DFT (r2SCAN) run on zinc blende AlAs, Sn_Al defect, charge +1 (remark: such values missed their lab check, which had only other elements; one k-point can split like atoms by about 0.3 eV) finished: initial-state contribution to the Al 2p XPS binding-energy shift from the pristine crystal, averaged over 11 atoms 4.1 Å from the defect centre = 0.33 eV
r²SCAN+rVV10 run on hydroxylated hexagonal-phase La2O3 (0001) (OH coverage = 10.0 nm⁻²), reaction O-La(C5H5)2* + H2O → O-La(C5H5)(OH)* + CpH (co-reactant's ligand exchange; following O-H* + LaCp3 → O-La(C5H5)2* + CpH; the grafted La is bonded to one O and two OH of the surface), 1.20 nm² cell (remark: this method missed its lab check on barriers; the barrier may be largely the molecule's release from another site; the reference surface relaxed to a lower form; the surface rearranged as it relaxed) finished: activation barrier from the adsorbed state = 0.95 eV, ΔE_TS with reactants at infinite separation as reference = -0.08 eV, ΔE‡_rev (adsorbed products) = 0.34 eV, overall activation energy, largest rise from any state to a later one, with desorption included = 1.23 eV